First-principles data

Calculations on Al3Si2 [R-3m] with DFT-r2SCAN yield a density of 3.05 g/cm³, an energy above competing phases of 260 meV/atom, a cohesive energy of 3.77 eV/atom and a states at Fermi level of 0.35 per eV per atom.

Calculations on MoNiTc6 [No. 187] with DFT-PBEsol yield a formation energy of 0.04 eV/atom.

Calculations on GeIrTa [No. 216] (temperature: 300, grain: 20, mass of: Ta, mass: 51.0) with Boltzmann equation in r2SCAN+rVV10, with Ta's mass set to 51 yield a share of the lattice thermal conductivity that is tunnelling between modes at 300 K by the Boltzmann equation in r2SCAN, with one element's mass changed of 0.41 %, a share of the heat-carrying phonons' scattering that is by four-phonon collisions at 300 K by the Boltzmann equation in r2SCAN, with one element's mass changed of 2.5 %, a free path beyond which half of the heat is carried at 300 K by the Boltzmann equation in r2SCAN, with one element's mass changed of 189.5 nm, a lattice thermal conductivity along a at 300 K by the Boltzmann equation in r2SCAN, with one element's mass changed of 45.42 W/(m K), a lattice thermal conductivity along b at 300 K by the Boltzmann equation in r2SCAN, with one element's mass changed of 45.42 W/(m K) and a lattice thermal conductivity along c at 300 K by the Boltzmann equation in r2SCAN, with one element's mass changed of 45.42 W/(m K).

Calculations on Ni4MnO5 [I4/m] with r2SCAN+U yield a bulk modulus of 200 GPa.